Computed values

With rev-vdW-DF2, we obtain for orthorhombic GeS in Pnma, #62 (+3% biaxial (100) strain at constant perpendicular cell length) a mean NN distance of 2.454 Å, a shortest center-to-vertex distance in the Ge coordination polyhedron of 2.454 Å and a maximum distance from Ge to its first-shell neighbors of 2.496 Å.

Calculations on rhombohedral Bi (uniaxially strained by +3% along [1-100], zero transverse strain) with DFT-PBEsol yield a mean NN distance of 3.095 Å, a shortest center-to-vertex distance in the Bi coordination polyhedron of 3.095 Å and a maximum distance from Bi to its first-shell neighbors of 3.554 Å.

Calculations on a two-dimensional crystal of Hf3TaS3Se5 (ε_biax = +0.5% in plane) with DFT (LDA) yield a mean NN distance of 2.529 Å, a distance between the outermost atomic planes of 3.256 Å, a shortest center-to-vertex distance in the Se coordination polyhedron of 2.576 Å and a maximum distance from Se to its first-shell neighbors of 2.650 Å.

With DFT-PBEsol, we obtain for ordered Cd0.75Zn0.25S in Cmmm, #65 (using the Cd3ZnSe4 cell parameters) a mean NN distance of 2.575 Å and a mean first-shell distance ⟨R⟩ for the S site of 2.722 Å.

With rev-vdW-DF2, we obtain for CuGaO2 in Cmc2_1, #36 (+4.5% biaxial (010) strain at constant perpendicular cell length) a mean NN distance of 1.939 Å, a shortest center-to-vertex distance in the O coordination polyhedron of 1.877 Å and a maximum distance from O to its first-shell neighbors of 2.361 Å.

With DFT-r2SCAN, we obtain for ordered Ta0.5Nb0.5N in C2/m, #12 (+3% [001]/[010] shear strain) a mean NN distance of 2.132 Å, a shortest center-to-vertex distance in the Nb coordination polyhedron of 2.173 Å and a maximum distance from Nb to its first-shell neighbors of 2.373 Å.

With PBE+D3(BJ), we obtain for VSnS4 in P3m1, #156 (+1% biaxial (0001) strain at constant perpendicular cell length) a mean NN distance of 2.478 Å, a shortest center-to-vertex distance in the V coordination polyhedron of 2.414 Å and a maximum distance from V to its first-shell neighbors of 2.419 Å.

With DFT-PBE, we obtain for Cd6SnSe7 in I4/mmm (on the lattice of Pb6SnSe7) a mean NN distance of 2.774 Å and an avg. NN distance at the Cd site (6 neighbors) of 3.112 Å.

Calculations on HfZr2Nb2N5 in Immm, #71 (+3% biaxial (001) strain at constant perpendicular cell length) with DFT-PBEsol yield a mean NN distance of 2.248 Å, a shortest center-to-vertex distance in the Nb coordination polyhedron of 2.223 Å and a maximum distance from Nb to its first-shell neighbors of 2.306 Å.

With DFT-PBEsol, we obtain for Sr2InSbO6 in P4/mmm, #123 (using the Ba2InSbO6 cell parameters) a mean NN distance of 2.179 Å and an avg. NN distance at the Sr site (12 neighbors) of 2.947 Å.

Calculations on MnSe in P6_3/mmc, #194 (+3.6% biaxial (11-20) strain at constant perpendicular cell length) with DFT-PBEsol (remark: not the ground state) yield a mean NN distance of 2.640 Å, a shortest center-to-vertex distance in the Se coordination polyhedron of 2.640 Å and a maximum distance from Se to its first-shell neighbors of 2.683 Å.

Calculations on YSc2AlN4 in I4/mmm, #139 (uniaxially strained by -3.6% along [001], zero transverse strain) with DFT-PBE yield a mean NN distance of 2.084 Å, a shortest center-to-vertex distance in the Y coordination polyhedron of 2.306 Å and a maximum distance from Y to its first-shell neighbors of 2.306 Å.

Calculations on a two-dimensional crystal of HfSnSe2Te2 (+4% in-plane uniaxial strain perpendicular to the shortest lattice vector, other dimensions fixed) with DFT-PBE yield a mean NN distance of 2.737 Å, a distance between the outermost atomic planes of 3.491 Å, a shortest center-to-vertex distance in the Se coordination polyhedron of 2.579 Å and a maximum distance from Se to its first-shell neighbors of 3.528 Å.

With DFT-PBEsol, we obtain for a two-dimensional crystal of PtZrSSe3 (ε_biax = -0.75% in plane) a mean NN distance of 2.501 Å, a distance between the outermost atomic planes of 3.339 Å, a shortest center-to-vertex distance in the Zr coordination polyhedron of 2.487 Å and a maximum distance from Zr to its first-shell neighbors of 2.767 Å.

With DFT-PBEsol, we obtain for BaPb2As2O8 in P1, #1 (+2% biaxial (010) strain at constant perpendicular cell length) a mean NN distance of 1.890 Å, a shortest center-to-vertex distance in the Pb coordination polyhedron of 2.300 Å and a maximum distance from Pb to its first-shell neighbors of 3.071 Å.

Calculations on Zr4PtZn in C2/m (+2% biaxial strain in the (001) plane, other dimensions held) with DFT-PBEsol yield a mean NN distance of 2.907 Å, a shortest center-to-vertex distance in the Zn coordination polyhedron of 2.909 Å and a maximum distance from Zn to its first-shell neighbors of 2.930 Å.

With DFT-PBE, we obtain for Ge5Si2C3 in R3m, #160 (+3.6% [0001]/[11-20] shear strain) a mean NN distance of 2.064 Å, a shortest center-to-vertex distance in the Si coordination polyhedron of 1.889 Å and a maximum distance from Si to its first-shell neighbors of 2.079 Å.

With DFT-PBE, we obtain for CuP2 in P2_1/c, #14 (+0.75% [010]/[001] shear strain) a mean NN distance of 2.229 Å, a shortest center-to-vertex distance in the P coordination polyhedron of 2.207 Å and a maximum distance from P to its first-shell neighbors of 2.496 Å.

With DFT-PBE, we obtain for Li2ClF in P4/mmm, #123 (uniaxially strained by +3% along [100], zero transverse strain) a mean NN distance of 2.320 Å, a shortest center-to-vertex distance in the Li coordination polyhedron of 2.320 Å and a maximum distance from Li to its first-shell neighbors of 2.421 Å.

With DFT-PBE, we obtain for ordered HgS0.5Se0.5 in P3m1, #156 (-3% biaxial (0001) strain at constant perpendicular cell length) a mean NN distance of 2.577 Å, a shortest center-to-vertex distance in the Se coordination polyhedron of 2.645 Å and a maximum distance from Se to its first-shell neighbors of 2.664 Å.

With DFT-PBEsol, we obtain for Pb2SnSe3 in P-3m1, #164 (using the Pb2SnS3 cell parameters) a mean NN distance of 2.911 Å and an avg. NN distance at the Se site (6 neighbors) of 2.923 Å.

Calculations on PtAg3 in P2/m, #10 (using the PtCu3 cell parameters) with DFT-PBE yield a mean NN distance of 2.548 Å and an avg. NN distance at the Ag site (14 neighbors) of 2.752 Å.

With DFT-PBE, we obtain for a two-dimensional crystal of PbS a mean NN distance of 2.693 Å, a distance between the outermost atomic planes of 1.442 Å, a cell length a of 3.939 Å and an avg. NN distance at the Pb site (3 neighbors) of 2.693 Å.

Calculations on SnTe in R-3m, #166 (using the GeTe cell parameters) with DFT-PBEsol yield a mean NN distance of 2.964 Å and an avg. NN distance at the Sn site (6 neighbors) of 2.964 Å.